DFT results

[a learned potential] Si28Al4Ta1.7O66.3 glass: density = 2.452 g/cm³, number density = 65.295 atoms/nm³, mean coordination of the cations = 4.039
[r²SCAN+rVV10] amorphous Si61Y39 oxynitride with 17% N (remark: a learned potential made the glass): density = 3.73 g/cm³
[r²SCAN+rVV10] silicon-antimony-selenium glass (15 at.% Si, 15 at.% Sb and 70 at.% Se) (remark: a learned potential made the glass): mean Born charge (Sb) = 2.77 e, mean Born charge (Se) = -1.13 e, mean Born charge (Si) = 2.36 e
[DFT (r2SCAN)] amorphous ZrO2, Sn on Zr's site, mean over sites, Fermi level at the valence band's top, against grey Sn and ω-Zr (remark: the same calculation in HSE06 failed its lab check; a learned potential made the glass): formation energy (charge +1) = 5.71 eV, formation energy (charge 0) = 5.90 eV, formation energy (charge -1) = 9.46 eV, formation energy (charge -2) = 11.91 eV
[r²SCAN+rVV10] Hf19.1La8.5Al3.9Ti3.9O64.6 glass (remark: a learned potential made the glass): harmonic heat capacity (100 K) = 0.139 J/(g K), harmonic heat capacity (150 K) = 0.205 J/(g K), harmonic heat capacity (200 K) = 0.256 J/(g K), harmonic heat capacity (250 K) = 0.294 J/(g K), harmonic heat capacity (300 K) = 0.322 J/(g K), harmonic heat capacity (400 K) = 0.357 J/(g K)
[r²SCAN+rVV10] In27.3Si8.3Ge2.3O62.1 glass (remark: a learned potential made the glass): mean Born charge (Ge) = 3.33 e, mean Born charge (In) = 3.25 e, mean Born charge (O) = -1.98 e, mean Born charge (Si) = 3.23 e
[r²SCAN+rVV10] Si26.8Al6.6Ca5.4O45.9N15.3 glass (remark: a learned potential made the glass): electronic dielectric constant = 2.80, static dielectric constant = 6.84
[r²SCAN+rVV10] amorphous Hf31Y29Zr26Al14 oxide (remark: a learned potential made the glass): density = 6.410 g/cm³, Young's modulus = 125.394 GPa, mean coordination of the cations = 6.120, mean bond length = 2.142 Å, formation energy = -3.688 eV/atom
[hybrid DFT (HSE06)] GeO2 glass, point defect Cl_i, site mean, εF = ε_VBM, chemical potential taken from the total energy of the Cl2 molecule (remark: this method failed its lab check; a learned potential made the glass): formation energy (charge +1) = -1.00 eV, formation energy (charge 0) = 1.08 eV, formation energy (charge -1) = 3.33 eV
[r²SCAN+rVV10] amorphous B55Si45 oxide (remark: a learned potential made the glass; the cells have voids): density = 2.04 g/cm³
[r²SCAN+rVV10] Ta19.1Al9.1Bi4.2O67.6 glass (remark: a learned potential made the glass): mean Born charge (Al) = 3.17 e, mean Born charge (Bi) = 4.23 e, mean Born charge (O) = -2.32 e, mean Born charge (Ta) = 5.78 e
[DFT (r2SCAN)] Si14.1B11.9Al11.2O62.8 glass (remark: a learned potential made the glass): static dielectric constant = 4.947